First-principles data

According to r2SCAN+U, NiKO$_2$ (P2$_1$2$_1$2$_1$) has an energetic preference for ferromagnetism over the lowest-lying alternative ordering of -175 meV per magnetic atom. According to r2SCAN+U, TiAlAc$_2$O$_6$ (I4/mmm) has an energetic preference for ferromagnetism over the lowest-lying alternative ordering of -10 meV per magnetic atom. According to r2SCAN+U, Mn5O8 (C2/m) (remark: the magnetic order is undecided) has an energetic preference for ferromagnetism over the lowest-lying alternative ordering of 1 meV per magnetic atom. At the DFT (r2SCAN) level, SnMn$_2$Li$_3$As (P4mm) shows an energetic preference for ferromagnetism over the lowest-lying alternative ordering of -265 meV per magnetic atom. According to r2SCAN+rVV10, V$_3$MgO$_6$ (R3) has an energetic preference for ferromagnetism over the lowest-lying alternative ordering of 26 meV per magnetic atom. At the r2SCAN+U+rVV10 level, KMnO2 (Pmc21) shows an energetic preference for ferromagnetism over the lowest-lying alternative ordering of -48.8 meV per magnetic atom. At the r2SCAN+U+rVV10 level, RuCrBr$_6$ (R3) shows an energetic preference for ferromagnetism over the lowest-lying alternative ordering of -7 meV per magnetic atom. At the DFT (r2SCAN) level, diiron trisulfide (Imm2) shows an energetic preference for ferromagnetism over the lowest-lying alternative ordering of -583 meV per magnetic atom. At the DFT (r2SCAN) level, Co$_7$WP$_2$ (I4/mmm) shows an energetic preference for ferromagnetism over the lowest-lying alternative ordering of 15 meV per magnetic atom. At the r2SCAN+rVV10 level, WCrF$_6$ (R-3) shows an energetic preference for ferromagnetism over the lowest-lying alternative ordering of 15 meV per magnetic atom. At the DFT (r2SCAN) level, KIrCl4F2 (C2/c) shows an energetic preference for ferromagnetism over the lowest-lying alternative ordering of -8 meV per magnetic atom. According to r2SCAN+U+rVV10, SrMn2O4 (I41/a) has an energetic preference for ferromagnetism over the lowest-lying alternative ordering of -37 meV per magnetic atom.